According to PW91, a neutral C antisite on the Si site in HfSiC2 (R3m) (vs. pure elements, 28 atoms/cell) (remark: doubtful: it includes the strain energy of another functional's geometry) has a formation enthalpy of 4.92 eV. According to PBEsol, a neutral Si antisite on the Sn site in SnSi3Ge4 (Pmm2) (vs. pure elements, 32 atoms/cell) has a formation enthalpy of -0.09 eV. At the PET-OMat-S (machine-learned potential) level, a neutral As-site vacancy in AlAs (Cmc2_1) (biaxially strained by -1% in the (10-10) plane, supercell of 32 atoms, aluminum-rich) shows a formation enthalpy of 2.54 eV. According to PET-MAD-S 1.6 (machine-learned potential), a neutral C self-interstitial in TiSiC2 (R3m) (vs. pure elements, 28 atoms/cell) has a formation enthalpy of 2.81 eV. According to PBE, a neutral O-site vacancy in MnO (R-3m) (in the manganese-rich limit, using a cell of 28 atoms) has a formation enthalpy of 1.41 eV. At the SevenNet-l3i5+D3(BJ) (machine-learned potential) level, a neutral P-site vacancy in B6P (R-3m) (in the phosphorus-rich limit, using a cell of 28 atoms) shows a formation enthalpy of 6.34 eV. At the r²SCAN level, a neutral P-site vacancy (site 4 of 4) in In2GaAl3P6 (Cm) (vs. pure elements, 36 atoms/cell) (remark: doubtful: it includes the strain energy of another functional's geometry) shows a formation enthalpy of 3.43 eV. At the r2SCAN+rVV10 level, a neutral In-on-B antisite in InBP2 (P3m1) (36-atom cell, from the pure elements) shows a formation enthalpy of -1.20 eV. At the SCAN level, a neutral Si self-interstitial in Sr3CaSi8 (R32) (vs. pure elements, 24 atoms/cell) (remark: doubtful: it includes the strain energy of another functional's geometry) shows a formation enthalpy of 2.47 eV. At the r2SCAN+rVV10 level, a neutral Li vacancy in LiCoF4 (P21/c) (36-atom cell, from the pure elements) (remark: not the ground state; doubtful: it includes the strain energy of another functional's geometry) shows a formation enthalpy of 7.21 eV. At the r2SCAN+D3(BJ) level, a neutral Cd-site vacancy (11-fold site) in γ-brass Au5Cd8 (in the cadmium-rich limit, using a cell of 26 atoms) (remark: doubtful) shows a formation enthalpy of 0.43 eV. According to MACE-MPA-0 (machine-learned potential), a neutral interstitial O atom in Cs3HF2 (Immm) (vs. pure elements, 30 atoms/cell) has a formation enthalpy of -3.92 eV. According to PET-OMat-S (machine-learned potential), a neutral N-site vacancy (site 1 of 8) in InAl3N4 (P3m1) (vs. pure elements, 48 atoms/cell) has a formation enthalpy of 3.60 eV. According to vdW-DF-C09, a neutral Si self-interstitial in GeSi3 (Pmn2_1) (biaxially strained by +1.5% in the (001) plane, supercell of 32 atoms, silicon-rich) (remark: doubtful: it includes the strain energy of another functional's geometry) has a formation enthalpy of 3.63 eV. At the r2SCAN+D3(BJ) level, a neutral K-site vacancy (7-fold site) in K2PO3F (Pnma) (vs. pure elements, 28 atoms/cell) (remark: doubtful: it includes the strain energy of another functional's geometry) shows a formation enthalpy of 5.77 eV. According to PBE, a neutral W vacancy (site 1 of 3) in W3MoTe8 (Pmm2) (24-atom cell, from the pure elements) (remark: doubtful: it includes the strain energy of another functional's geometry) has a formation enthalpy of 2.12 eV. According to vdW-DF, a neutral W-site vacancy in a sheet of TaWSe4 (vs. pure elements, 36 atoms/cell) (remark: doubtful: it includes the strain energy of another functional's geometry) has a formation enthalpy of 3.08 eV. At the BLYP level, a neutral O-site vacancy (site 2 of 6) in MgZnO2 (P3m1) (vs. pure elements, 36 atoms/cell) (remark: doubtful: it includes the strain energy of another functional's geometry) shows a formation enthalpy of 6.56 eV. According to LAK, a neutral interstitial H atom in HfTiO4 (P-42_1m) (vs. pure elements, 24 atoms/cell) (remark: doubtful: it includes the strain energy of another functional's geometry) has a formation enthalpy of 0.79 eV. According to PET-MAD-S 1.6 (machine-learned potential), a neutral W-site vacancy (site 1 of 3) in TaW3N4 (C2) (vs. pure elements, 24 atoms/cell) has a formation enthalpy of -2.92 eV. At the PET-OMAD-S (machine-learned potential) level, a neutral Mg-site vacancy (next to 4 Ga, 4 K and 6 Mg) in K2Mg3Ga3 (R3m) (vs. pure elements, 32 atoms/cell) shows a formation enthalpy of -0.07 eV. At the PBE level, a neutral Ti antisite on the Si site (site 3 of 4) in TiNbSi4 (Amm2) (vs. pure elements, 30 atoms/cell) shows a formation enthalpy of 0.52 eV. According to rev-vdW-DF2, a neutral Se vacancy (site 1 of 2) in Pt4TeS3Se4 (P3) (36-atom cell, from the pure elements) (remark: doubtful: it includes the strain energy of another functional's geometry) has a formation enthalpy of 1.89 eV. According to r²SCAN, a neutral Au-on-Na antisite in NaAu2 (I41/amd) (under -0.5% of biaxial strain in the (001) plane, 24-atom cell, Na-rich) has a formation enthalpy of 1.84 eV. According to SCAN, a neutral F interstitial in Mo2Se3Te (P3m1) (24-atom cell, from the pure elements) (remark: doubtful: it includes the strain energy of another functional's geometry) has a formation enthalpy of -0.31 eV. According to PBE, a neutral As-site vacancy in Sc2Ta2GaAs (F222) (vs. pure elements, 36 atoms/cell) has a formation enthalpy of 4.00 eV. At the MACE-MPA-0 (machine-learned potential) level, a neutral Ge vacancy (site 2 of 7) in Ge7Si (P3m1) (32-atom cell, Si-rich) shows a formation enthalpy of 1.83 eV. According to PBE, a neutral Se-site vacancy in Zn4S2SeTe (R3m) (vs. pure elements, 32 atoms/cell) has a formation enthalpy of 3.31 eV. At the LDA level, a neutral Y-on-Tl antisite in TlYS2 (R-3m) (28-atom cell, from the pure elements) (remark: doubtful: it includes the strain energy of another functional's geometry) shows a formation enthalpy of -0.27 eV. According to PET-OMAD-S (machine-learned potential), a neutral Ta-site vacancy in HfTaSi2 (R-3m) (vs. pure elements, 28 atoms/cell) has a formation enthalpy of 1.51 eV. At the PBEsol level, a neutral interstitial H atom in Al2O3 (R-3) (in the oxygen-rich limit, using a cell of 70 atoms) shows a formation enthalpy of 4.04 eV. At the PET-OMat-S (machine-learned potential) level, a neutral Ge antisite on the Si site (site 3 of 3) in Si5C3Ge2 (Cm) (vs. pure elements, 30 atoms/cell) shows a formation enthalpy of 0.60 eV.